DFT results

Ru2BiPb3 [C2/m] / DFT-r2SCAN / formation enthalpy: 0.2 eV atom⁻¹
sodium mercury phosphide (Na4HgP2) [R-3m, #166], (11-20) slab, 12.4 Å film / revTPSS / E_vac − E_CBM: 2.7 eV